DFT results

| Compound | System | Method | Remark | Transition-state energy relative to that on the clean surface, both referenced to the gas phase [eV] |
|---|---|---|---|---|
| the reaction SiH2Cl2* → SiHCl2* + H* on Si-terminated MnP-type RhSi(011) (axes b < a < c) precovered with 8.8 Cl per nm² | 1.58 nm² cell | rev-vdW-DF2 | this method missed its lab check on clean surfaces' barriers; it binds differently on the clean surface | 0.96 |
| the reaction SiH4* + Br* → SiH3* + HBr* on Si-terminated NbSi2(10-12) precovered with 6.5 Br per nm² | 1.53 nm² cell | r²SCAN+rVV10//rev-vdW-DF2 | the same calculation in rev-vdW-DF2 missed its lab check on clean surfaces' barriers; the barrier may be too high, as the path starts above the reactants' lowest state; the surface itself rearranges; the layer rearranges into a higher form than its reference, and a lower one may exist; it binds differently on the clean surface; the clean surface's value is doubtful | 1.92 |
| HCOOH* → HCOO* + H* on Cp-precovered Ru(0001) (1.3 Cp/nm²) | surface cell area 1.59 nm² | rev-vdW-DF2 | this method missed its lab check on clean surfaces' barriers; the clean surface's cell may differ in width | -0.12 |
| reaction AlH3(N(CH3)3)* → AlH3* + N(CH3)3* on Mo(110) precovered with 2.3 acac per nm² | 1.75 nm² cell, acac: acetylacetonate | optB88-vdW//rev-vdW-DF2 | the same calculation in rev-vdW-DF2 missed its lab check on clean surfaces' barriers; the layer has a lower arrangement that the search missed; the clean surface was searched harder than the layer; only an estimate, as no saddle converged; the clean surface's cell may differ in width | 0.75 |
| elementary step AlH3(N(CH3)3)(ads) → AlH3(ads) + N(CH3)3(ads) on Rh(111) bearing an Al precoverage of 11.9 nm⁻² | surface cell area 1.01 nm² | rev-vdW-DF2 | this method missed its lab check on clean surfaces' barriers; the barrier may be too high, as the path starts above the reactants' lowest state; the saddle has no imaginary mode on a rigid slab; the surface itself rearranges; the layer rearranges into a higher form than its reference, and a lower one may exist; the search may have missed a lower arrangement of the layer; the clean surface was searched harder than the layer; the saddle is mainly another motion than the bond's breaking; further bonds break past the saddle | 1.33 |
| surface reaction H2O_ads → OH_ads + H_ads on Ir(111) with 7.8 × 10¹⁴ cm⁻² of preadsorbed CO | surface cell area 1.03 nm² | rev-vdW-DF2 | this method missed its lab check on clean surfaces' barriers; the layer rearranges into a higher form than its reference, and a lower one may exist; it binds differently on the clean surface | 0.32 |
| reaction Ru(chd)(CO)3* → Ru(chd)(CO)2* + CO* on Ru/Si-terminated CsCl-type RuSi(110) precovered with 12.9 Si per nm² | 1.7 nm² cell, chd: 1,3-cyclohexadiene | RPBE//rev-vdW-DF2 | the clean surface was searched harder than the layer; it binds differently on the clean surface | 1.54 |
| the reaction SiH3Cl* → SiH3* + Cl* on Co/Si-terminated CoSi(100) precovered with 1.9 (EtCp) per nm² | 1.56 nm² cell | r²SCAN+rVV10//rev-vdW-DF2 | the same calculation in rev-vdW-DF2 missed its lab check on clean surfaces' barriers; the slab's lower magnetic state isn't used; the clean surface's value is doubtful; the clean surface's cell may differ in width | -0.09 |
| reaction Si3H8* → SiH3SiH2SiH2* + H* on Si-terminated IrSi(011) (axes b < a < c) precovered with 4.4 PF3 per nm² | surface cell area 1.57 nm² | optB88-vdW//rev-vdW-DF2 | the same calculation in rev-vdW-DF2 missed its lab check on clean surfaces' barriers; it binds differently on the clean surface; the clean surface's value is doubtful | 1.12 |
| reaction Co(iPr-amd)2* → Co(CH3CH(CH3)NC(CH2)NCH(CH3)CH3)(iPr-amd)* + H* on Si-terminated CoSi2(111) precovered with 4.0 CH3 per nm² | 1.49 nm² cell, iPr-amd: N,N'-diisopropylacetamidinate | optB88-vdW//rev-vdW-DF2 | the same calculation in rev-vdW-DF2 missed its lab check on clean surfaces' barriers; the clean surface was searched harder than the layer; it binds differently on the clean surface | 1.57 |
| the reaction SiH3Cl* → SiH2Cl* + H* on Si-terminated tetragonal WSi2(112) precovered with 8.0 Cl per nm² | 1.24 nm² cell | RPBE//rev-vdW-DF2 | the layer has a lower arrangement that the search missed; the surface itself rearranges; the layer rearranges into a higher form than its reference, and a lower one may exist; may include a further rebuilding of the surface; the clean surface's value is doubtful; it binds differently on the clean surface | 1.96 |
| reaction Mo((CH3)3CN)2(N(CH3)2)2* → Mo((CH3)3CN)(N(CH3)2)2* + (CH3)3CN* on Si-terminated tetragonal MoSi2(112) precovered with 2.4 N(CH3)2 per nm² | surface cell area 1.65 nm² | r²SCAN+rVV10//rev-vdW-DF2 | the same calculation in rev-vdW-DF2 missed its lab check on clean surfaces' barriers; the surface itself rearranges; the layer rearranges into a higher form than its reference, and a lower one may exist; the clean surface was searched harder than the layer; it binds differently on the clean surface; the clean surface's value is doubtful | 1.12 |
| the reaction AlCl3* → AlCl2* + Cl* on Al/Rh-terminated RhAl(110) precovered with 3.0 CH2CHCH2 per nm² | 1.01 nm² cell | r²SCAN+rVV10//rev-vdW-DF2 | the same calculation in rev-vdW-DF2 missed its lab check on clean surfaces' barriers; the clean surface's value is doubtful | 0.36 |
| reaction Pt(CH3)2(CO)2* → Pt(CH3)(CO)2* + CH3* on Si-terminated PtSi(011) (axes b < a < c) precovered with 5.7 I per nm² | surface cell area 1.58 nm² | RPBE//rev-vdW-DF2 | the surface itself rearranges; the layer rearranges into a higher form than its reference, and a lower one may exist; it binds differently on the clean surface | 3.45 |
| SiH4* → SiH3* + H* on Ni/Si-terminated NiSi(111) with 8.6 preadsorbed CO per nm² | surface cell area 1.16 nm² | rev-vdW-DF2 | this method missed its lab check on clean surfaces' barriers; the surface itself rearranges; the layer rearranges into a higher form than its reference, and a lower one may exist; the barrier may be too low, as DFT didn't follow the whole path; the clean surface's value is doubtful; it binds differently on the clean surface | 0.96 |
| TiBr4* → TiBr3* + Br* step on Al-terminated Al3Ti(110) at a CH3CH(CH2)CH3 precoverage of 3.6 nm⁻² | surface cell area 1.4 nm² | RPBE//rev-vdW-DF2 | the layer rearranges into a higher form than its reference, and a lower one may exist; it binds differently on the clean surface; the clean surface's value is doubtful | 4.23 |
| the reaction Ti(C6H6)2* → Ti(cyclo[CCHCHCHCHCH])(C6H6)* + H* on Si-terminated C54-TiSi2(111) precovered with 13.2 H per nm² | 1.82 nm² cell | optB88-vdW//rev-vdW-DF2 | the same calculation in rev-vdW-DF2 missed its lab check on clean surfaces' barriers; the layer has a lower arrangement that the search missed; the surface itself rearranges; counts from the reactant's rearranged layer; the search may have missed a lower arrangement of the layer; may include a further rebuilding of the surface; it binds differently on the clean surface | 0.54 |
| surface step SiH4* + Cl* → SiH3* + HCl* on the Si-terminated NiSi2(111) surface carrying 9.5 preadsorbed Cl per nm² | surface cell area 1.15 nm² | rev-vdW-DF2 | this method missed its lab check on clean surfaces' barriers; the barrier may be too high, as the path starts above the reactants' lowest state; the surface itself rearranges; the layer rearranges into a higher form than its reference, and a lower one may exist; the clean surface's value is doubtful; it binds differently on the clean surface | 2.69 |